DFT results

AuGeZr<sub>4</sub> [P4/mcc], Ge-site Al (Al<sub>Ge</sub>), 1-in-4 replacement by PBEsol -> density of states within about 0.4 eV of the Fermi level 1.017 states/eV per atom
Al<sub>4</sub>AsIn<sub>2</sub>Sb<sub>5</sub> [P1], neutral Al monovacancy (V<sub>Al</sub>) (site 1 of 4), 24-atom supercell, referenced to the pure elements by SCAN (remark: doubtful: it includes the strain energy of another functional's geometry) -> formation energy 3.0 eV
GdPt<sub>2</sub>Si<sub>2</sub> [P4/nmm] by HSE06 -> theoretical band gap 0.0 eV
K2HOCl [P21/m] by PBEsol (remark: doubtful) -> hole mass (harmonic mean over directions) 3.030 m_e
Pt<sub>2</sub>SrZr(110) surface [P4/mmm], film 9.6 angstroms in thickness by r2SCAN+SOC -> density of states within about 0.2 eV of the Fermi level 0.595 states/eV per atom
Ca4Ag3AuPb8 [I-42m] by HISS -> density of states within about 0.4 eV of the Fermi level 0.376 states/eV per atom
GeLa<sub>4</sub>P<sub>2</sub>(010) surface [Cmcm], film 13.7 angstroms in thickness by r2SCAN+SOC (remark: doubtful: it includes the strain energy of another functional's geometry) -> surface energy 1.1 J/m2
Al<sub>3</sub>Cu<sub>4</sub> [R-3], neutral Al monovacancy (V<sub>Al</sub>), copper-rich, 28 atoms/cell by LDA (remark: doubtful: it includes the strain energy of another functional's geometry) -> formation energy 0.8 eV
CsScMnBr6 [P312], (11-20) surface, 10.2 Å film by PBEsol -> largest spin moment on one atom 4.440 μB
Mo7Cr [R-3m], W substituting for Cr, 1 in 4 by HSE06 -> density of states within about 0.4 eV of the Fermi level 0.472 states/eV per atom
Ni<sub>5</sub>Pt<sub>7</sub> [P2/m], neutral Pt monovacancy (V<sub>Pt</sub>) (next to 5 Ni and 7 Pt), platinum-rich, 24 atoms/cell by HSE06 (remark: doubtful: it includes the strain energy of another functional's geometry) -> formation energy 1.1 eV
TeV<sub>2</sub> [P4/nmm], Te-site I (I<sub>Te</sub>), 1-in-8 replacement by r2SCAN+D3(BJ) -> density of states within about 0.4 eV of the Fermi level 0.784 states/eV per atom
AgBi<sub>6</sub>In<sub>12</sub>(0001) surface [R-3], film 9.2 angstroms in thickness by PBEsol -> distance between the film's outermost nuclei 7.236 Å
CoNi<sub>4</sub>Pd<sub>2</sub>Pt<sub>2</sub> [Imm2] by PET-OMat-S (machine-learned potential) -> shear modulus (Hill average) 73.21 GPa, Young's modulus (Hill average) 194.1 GPa, highest zone-centre vibration of the computed cell 229.3 cm⁻¹, energy of mixing from CoPt4Ni4 and CoPd4Ni4 in the I4/mmm structure -6.302 meV/atom, Poisson's ratio (Hill average) 0.325, longitudinal speed of sound in a polycrystal 4.726 km/s
Cd<sub>2</sub>PbSeTe<sub>2</sub>(010) surface [Cm], film 4.5 angstroms in thickness by HSE12s -> theoretical band gap 2.5 eV
TiVMo6 [P4/mmm], Sn substituting for V, 1 in 4 by MACE-MPA-0 (machine-learned potential) -> substitution energy 1.2 eV